MgTi$_{2}$C in #166, substitutional N on the C site, 1/7 substitution
functional: optB88-vdW
electronic density of states near the Fermi level (within about 0.4 eV): 0.626 states/eV per atom

Ti$_{3}$TaAl$_{2}$N$_{2}$ in #156, neutral interstitial N, periodic cell with 32 atoms
functional: rSCAN
electronic density of states near the Fermi level (within about 0.4 eV): 0.401 states/eV per atom

Ba2WAlO6 in I4/mmm
functional: HSEsol
electronic density of states near the Fermi level (within about 0.4 eV): 0.396 states/eV per atom

PtAg$_{5}$ in #123
functional: MS-B86bl
electronic density of states near the Fermi level (within about 0.4 eV): 0.388 states/eV per atom

Au$_{5}$In in #155
functional: DFT (LDA)
remark: doubtful
electronic density of states near the Fermi level (within about 0.4 eV): 0.333 states/eV per atom

D022 TaAl$_{3}$, substitutional Ti on the Al site (site 1 of 2), 6.67% Ti substitution
functional: optPBE-vdW
electronic density of states near the Fermi level (within about 0.4 eV): 0.293 states/eV per atom

Sr2Rh5Sb4 in Fmmm, Ge substituting for Sb, 1 in 12
functional: r2SCAN+SOC
remark: doubtful: a reported test of magnetic order or of stability may not show what is said of it
electronic density of states near the Fermi level (within about 0.4 eV): 0.489 states/eV per atom

MnCu$_{2}$O$_{5}$ in #12, neutral O-site vacancy (2-fold site), periodic cell with 32 atoms
functional: vdW-DF2
electronic density of states near the Fermi level (within about 0.4 eV): 0.572 states/eV per atom
spin polarization near E$_{F}$: -6.16 %
total magnetization of the cell: 4.013 Bohr magnetons
highest spin moment of any atom: 2.031 Bohr magnetons

Ti$_{6}$C$_{3}$N$_{2}$ in #12, substitutional B on the C site (site 1 of 2), 1/9 substitution
functional: hybrid DFT (HSE06)
electronic density of states near the Fermi level (within about 0.4 eV): 0.278 states/eV per atom

Ag$_{3}$In in #12, substitutional Sn on the In site, 1/8 substitution
functional: DFT (PBEsol)
electronic density of states near the Fermi level (within about 0.4 eV): 0.298 states/eV per atom

Cu$_{2}$GeTe$_{3}$ in #8, substitutional As on the Ge site, 1/5 substitution
functional: DFT (PBEsol)
remark: doubtful: the average over energy may be far from the value at the Fermi level itself, and can even change the other way
electronic density of states near the Fermi level (within about 0.4 eV): 0.268 states/eV per atom

CaTi$_{2}$Ga$_{4}$ in #139
functional: r2SCAN+rVV10
electronic density of states near the Fermi level (within about 0.4 eV): 0.704 states/eV per atom

Ta$_{2}$Te$_{3}$, nanosheet
functional: v2-sregTM
electronic density of states near the Fermi level (within about 0.4 eV): 0.445 states/eV per atom

Y$_{3}$AlN in #221
functional: TPSS
electronic density of states near the Fermi level (within about 0.4 eV): 0.393 states/eV per atom

Y$_{2}$Co$_{4}$GaGe$_{3}$ in #115
functional: optB88-vdW
electronic density of states near the Fermi level (within about 0.4 eV): 0.781 states/eV per atom

FeNi7 in I4/mmm
functional: DFT (PBEsol)
electronic density of states near the Fermi level (within about 0.4 eV): 1.160 states/eV per atom
spin polarization near E$_{F}$: -58.21 %
highest spin moment of any atom: 2.804 Bohr magnetons